Computed values

outward diffusion of H at the W(100) surface, 1.2 H atoms/nm², from its most stable site 2.15 to 4.3 Å deep to that up to 2.15 Å deep, no tunneling by BEEF-vdW + harmonic transition-state theory on rescaled rev-vdW-DF2 geometries and vibrations (remark: the same calculation in rev-vdW-DF2 missed its lab check) => log10 k (k in s⁻¹) at 200 °C 9.9, log10 k (k in s⁻¹) at 300 °C 10.5, log10 k (k in s⁻¹) at 400 °C 10.9